First-principles data

cubic MgO (space group Fm-3m, No. 225), point defect La_Mg, charge state +1 by DFT (r2SCAN) -> on-site force constant of La (in any direction) 23.3 eV/Å²
pre-reaction complex of the gas-phase ligand exchange CuCl + SiH2I2 → CuI + SiH2ClI, 2S+1 = 1 by ωB97X-D3(BJ) -> Si-Cl distance (bond that the reaction forms) 3.99 Å, Si-Cl Mayer bond order (bond that the reaction forms) 0.03